Calculated properties

compound, space group, system, method, remark, result
Al3Ru8Ti5, P2/m, -, rev-vdW-DF2, -, density of states within about 0.4 eV of the Fermi level 0.449 states/eV per atom
Ti2IrRhCo2Al2, P-4m2, "Hf substituting for Ti, 1 in 8", SevenNet-l3i5 (machine-learned potential), -, substitution energy 0.3 eV
SnC5Si2, I-4, -, GGA-PBEsol, -, volume 10 Å³/atom
Co4Mn, I4/m, -, r2SCAN+rVV10, -, formation energy 0.0 eV/atom
Pb6AuNi3, C2/m, -, PBEsol+DMFT, -, largest lasting moment of a d shell in the paramagnet 0.065 μB; largest instantaneous moment of a d shell 0.964 μB; mass enhancement of the quasiparticles 1.209
Mo2Si3C5 (010) surface, Imm2, film 15.3 angstroms in thickness, HSE, -, work function 5.1 eV
Ni5Ir4, I4/mmm, "neutral Ni vacancy (V_Ni) (next to 8 Ir and 4 Ni), periodic cell with 27 atoms", HSE, -, density of states within about 0.4 eV of the Fermi level 0.902 states/eV per atom
TeSe3O, P1, "I substituting for Se (site 4 of 6), 1 in 18", GGA-PBEsol, doubtful: it relaxed to a cell whose proportions differ from the given one's by over 8%, substitution energy 0.3 eV